Calculated properties

Cr2Rh3Sb in P-3m1 / PBE / a 4.404 Å / lattice parameter c 10.84 Å